Computed values

monoclinic Ba5S6Sn (space group C2/m, monoclinic) by DFT-PBEsol -> average volume per atom 30.4 Å^3/atom